PET-MAD-S 1.6 (machine-learned potential) run on ordered NbRhAs0.75P0.25 (space group Pm) finished: polycrystalline shear modulus in the Voigt-Reuss-Hill approximation = 65.41 GPa, Young's modulus E in the Hill approximation = 177.4 GPa, highest Γ-point phonon frequency of the simulation cell = 388.5 cm^-1, mixing enthalpy with respect to Pnma NbRhP and Pnma NbRhAs = -3.520 meV per atom, Poisson's ratio (Voigt–Reuss–Hill average) = 0.357, speed of sound (longitudinal, polycrystalline) = 5.557 km s⁻¹
MACE-MPA-0 (machine-learned potential) run on La2Y2LuP5 (space group C2/m) finished: polycrystalline shear modulus in the Voigt-Reuss-Hill approximation = 53.27 GPa, Young's modulus E in the Hill approximation = 130.7 GPa, highest Γ-point phonon frequency of the simulation cell = 269.4 cm^-1, Poisson's ratio (Voigt–Reuss–Hill average) = 0.227, speed of sound (longitudinal, polycrystalline) = 5.311 km s⁻¹, S-wave velocity of the polycrystalline material = 3.158 km s⁻¹
EAM (force field) run on Ta2AgAl3 (space group P63/mmc) (remark: doubtful: it relaxed to a cell whose proportions differ from the given one's by over 8%) finished: polycrystalline shear modulus in the Voigt-Reuss-Hill approximation = 26.55 GPa, Young's modulus E in the Hill approximation = 74.41 GPa, C11 = 164.8 GPa, C12 = 102.8 GPa, C13 = 102.2 GPa, C33 = 186.9 GPa
SevenNet-0 (machine-learned potential) run on LaYAgAl (space group P4mm) finished: polycrystalline shear modulus in the Voigt-Reuss-Hill approximation = 11.49 GPa, Young's modulus E in the Hill approximation = 32.03 GPa, C11 = 56.68 GPa, C12 = 42.60 GPa, C13 = 48.78 GPa, C33 = 65.08 GPa
MACE-MPA-0 (machine-learned potential) run on ZrCoSi (space group P21/m) finished: polycrystalline shear modulus in the Voigt-Reuss-Hill approximation = 86.15 GPa, Young's modulus E in the Hill approximation = 221.8 GPa, Poisson's ratio (Voigt–Reuss–Hill average) = 0.287, speed of sound (longitudinal, polycrystalline) = 6.609 km s⁻¹, S-wave velocity of the polycrystalline material = 3.610 km s⁻¹, θD from the mean sound velocity = 486.8 K
MACE-MPA-0 (machine-learned potential) run on SnSbO2Cl (space group Cmcm) finished: polycrystalline shear modulus in the Voigt-Reuss-Hill approximation = 18.12 GPa, Young's modulus E in the Hill approximation = 48.68 GPa, highest Γ-point phonon frequency of the simulation cell = 533.4 cm^-1, Poisson's ratio (Voigt–Reuss–Hill average) = 0.343, speed of sound (longitudinal, polycrystalline) = 3.703 km s⁻¹, S-wave velocity of the polycrystalline material = 1.810 km s⁻¹
EAM (force field) run on Ti3W3Al2 (space group R32) finished: polycrystalline shear modulus in the Voigt-Reuss-Hill approximation = 62.29 GPa, Young's modulus E in the Hill approximation = 167.5 GPa, C11 = 245.5 GPa, C12 = 121.6 GPa, C13 = 156.6 GPa, C33 = 266.5 GPa
PBEsol run on ordered In0.8Al0.2As0.2Sb0.8 (space group Imm2) finished: polycrystalline shear modulus in the Voigt-Reuss-Hill approximation = 22.86 GPa, Young's modulus E in the Hill approximation = 59.00 GPa, Poisson's ratio (Voigt–Reuss–Hill average) = 0.290, Vickers hardness HV from an empirical formula = 3.453 GPa, speed of sound (longitudinal, polycrystalline) = 3.780 km s⁻¹, S-wave velocity of the polycrystalline material = 2.055 km s⁻¹
PET-OMAD-S (machine-learned potential) run on La2AlSi (space group Amm2) finished: polycrystalline shear modulus in the Voigt-Reuss-Hill approximation = 21.45 GPa, Young's modulus E in the Hill approximation = 57.38 GPa, Poisson's ratio (Voigt–Reuss–Hill average) = 0.337, speed of sound (longitudinal, polycrystalline) = 4.096 km s⁻¹, S-wave velocity of the polycrystalline material = 2.029 km s⁻¹, θD from the mean sound velocity = 227.4 K
MACE-MPA-0 (machine-learned potential) run on Sc5Bi3S (space group P63/mcm) finished: polycrystalline shear modulus in the Voigt-Reuss-Hill approximation = 36.66 GPa, Young's modulus E in the Hill approximation = 94.82 GPa, C11 = 136.4 GPa, C12 = 55.56 GPa, C13 = 47.59 GPa, C33 = 117.0 GPa
PBEsol run on Na3MoO3F3 (space group R3) finished: polycrystalline shear modulus in the Voigt-Reuss-Hill approximation = 24.19 GPa, Young's modulus E in the Hill approximation = 61.87 GPa, C11 = 86.76 GPa, C12 = 36.15 GPa, C13 = 29.00 GPa, C33 = 64.40 GPa
PET-OMat-S (machine-learned potential) run on La3NiIr2Zn3 (space group P-62m) finished: polycrystalline shear modulus in the Voigt-Reuss-Hill approximation = 28.30 GPa, Young's modulus E in the Hill approximation = 76.39 GPa, C11 = 107.4 GPa, C12 = 62.15 GPa, C13 = 74.45 GPa, C33 = 138.9 GPa
PET-OMat-S (machine-learned potential) run on MgTiPdIn (space group P4mm) finished: polycrystalline shear modulus in the Voigt-Reuss-Hill approximation = 35.71 GPa, Young's modulus E in the Hill approximation = 92.51 GPa, C11 = 111.1 GPa, C12 = 57.20 GPa, C13 = 58.73 GPa, C33 = 106.9 GPa
PET-OMat-S (machine-learned potential) run on ordered Sn0.25Ge0.5Si0.25Se2 (space group P2) finished: polycrystalline shear modulus in the Voigt-Reuss-Hill approximation = 9.26 GPa, Young's modulus E in the Hill approximation = 22.68 GPa, Poisson's ratio (Voigt–Reuss–Hill average) = 0.224, speed of sound (longitudinal, polycrystalline) = 2.498 km s⁻¹, S-wave velocity of the polycrystalline material = 1.490 km s⁻¹, θD from the mean sound velocity = 156.9 K
PET-OMat-S (machine-learned potential) run on RuNi3Si2 (space group Pmc21) finished: polycrystalline shear modulus in the Voigt-Reuss-Hill approximation = 67.64 GPa, Young's modulus E in the Hill approximation = 183.2 GPa, highest Γ-point phonon frequency of the simulation cell = 425.2 cm^-1, Poisson's ratio (Voigt–Reuss–Hill average) = 0.354, speed of sound (longitudinal, polycrystalline) = 6.171 km s⁻¹, S-wave velocity of the polycrystalline material = 2.932 km s⁻¹
Stillinger-Weber (force field) run on ordered Cd0.4Zn0.6S0.4Se0.6 (space group Imm2) finished: polycrystalline shear modulus in the Voigt-Reuss-Hill approximation = 29.62 GPa, Young's modulus E in the Hill approximation = 77.39 GPa, Poisson's ratio (Voigt–Reuss–Hill average) = 0.306, speed of sound (longitudinal, polycrystalline) = 4.552 km s⁻¹, S-wave velocity of the polycrystalline material = 2.405 km s⁻¹, θD from the mean sound velocity = 279.8 K
PET-MAD-S 1.6 (machine-learned potential) run on ordered LaIr2Si1.75Ge0.25 (space group I-42m) finished: polycrystalline shear modulus in the Voigt-Reuss-Hill approximation = 55.54 GPa, Young's modulus E in the Hill approximation = 146.9 GPa, highest Γ-point phonon frequency of the simulation cell = 361.4 cm^-1, mixing enthalpy with respect to P4/nmm LaIr2Ge2 and P4/nmm LaIr2Si2 = -4.066 meV per atom, Poisson's ratio (Voigt–Reuss–Hill average) = 0.322, speed of sound (longitudinal, polycrystalline) = 4.376 km s⁻¹
SevenNet-l3i5 (machine-learned potential) run on PbBiO2F (space group P21/m) finished: polycrystalline shear modulus in the Voigt-Reuss-Hill approximation = 17.51 GPa, Young's modulus E in the Hill approximation = 46.83 GPa, Poisson's ratio (Voigt–Reuss–Hill average) = 0.337, speed of sound (longitudinal, polycrystalline) = 2.954 km s⁻¹, S-wave velocity of the polycrystalline material = 1.464 km s⁻¹, θD from the mean sound velocity = 183.4 K
PET-OMat-S (machine-learned potential) run on Ta4V4Ga3Ge (space group P2/m) finished: polycrystalline shear modulus in the Voigt-Reuss-Hill approximation = 89.06 GPa, Young's modulus E in the Hill approximation = 229.4 GPa, highest Γ-point phonon frequency of the simulation cell = 399.3 cm^-1, mixing enthalpy with respect to Imma TaVGa and Imma TaVGe = -4.346 meV per atom, Poisson's ratio (Voigt–Reuss–Hill average) = 0.288, speed of sound (longitudinal, polycrystalline) = 5.240 km s⁻¹
EAM (force field) run on Ti4CoCu3 (space group I4mm) finished: polycrystalline shear modulus in the Voigt-Reuss-Hill approximation = 31.72 GPa, Young's modulus E in the Hill approximation = 86.97 GPa, C11 = 196.5 GPa, C12 = 31.15 GPa, C13 = 105.3 GPa, C33 = 137.6 GPa
PET-MAD-S 1.6 (machine-learned potential) run on ZrPtSi (space group P63mc) finished: polycrystalline shear modulus in the Voigt-Reuss-Hill approximation = 79.75 GPa, Young's modulus E in the Hill approximation = 207.2 GPa, C11 = 287.0 GPa, C12 = 145.4 GPa, C13 = 121.9 GPa, C33 = 215.7 GPa
PET-OMat-S (machine-learned potential) run on VCu2 (space group I4/mmm) finished: polycrystalline shear modulus in the Voigt-Reuss-Hill approximation = 47.89 GPa, Young's modulus E in the Hill approximation = 130.2 GPa, C11 = 236.1 GPa, C12 = 88.79 GPa, C13 = 136.2 GPa, C33 = 199.5 GPa
PET-OMAD-S (machine-learned potential) run on ordered GaP0.4As0.4Sb0.2 (space group Cm) finished: polycrystalline shear modulus in the Voigt-Reuss-Hill approximation = 37.20 GPa, Young's modulus E in the Hill approximation = 93.81 GPa, highest Γ-point phonon frequency of the simulation cell = 353.4 cm^-1, Poisson's ratio (Voigt–Reuss–Hill average) = 0.261, Vickers hardness HV from an empirical formula = 5.617 GPa, speed of sound (longitudinal, polycrystalline) = 4.790 km s⁻¹
PET-OMat-S (machine-learned potential) run on CaPb4S5 (space group Immm) finished: polycrystalline shear modulus in the Voigt-Reuss-Hill approximation = 28.26 GPa, Young's modulus E in the Hill approximation = 72.11 GPa, Poisson's ratio (Voigt–Reuss–Hill average) = 0.276, speed of sound (longitudinal, polycrystalline) = 3.758 km s⁻¹, S-wave velocity of the polycrystalline material = 2.090 km s⁻¹, θD from the mean sound velocity = 232.7 K